Simulation summary

With r²SCAN molecular dynamics, we obtain for the recoil ejection of MoBr from the surface of initially clean Mo(110) surface with Br at a coverage of 3.6 × 10¹⁴ cm⁻² (9.744 eV outward recoil normal to the surface applied to all of MoBr including shared ligands, one trajectory, 10 Mo-Mo and 2 Br-Mo bonds to the surface, Mo 2.07 Å below the highest atom, A = 0.84 nm², T = 0 K) a kinetic energy of the MoBr along the normal (at 16.39 fs) of 8.65 eV, a kinetic energy of the MoBr along the normal (at 34.19 fs) of 6.86 eV, a kinetic energy of the MoBr along the normal (at 53.6 fs) of 5.26 eV, a kinetic energy of the MoBr along the normal (at 75.13 fs) of 4.08 eV, a kinetic energy of the MoBr along the normal (at 99.18 fs) of 3.01 eV and a kinetic energy of the MoBr along the normal (at 130.12 fs) of 1.95 eV.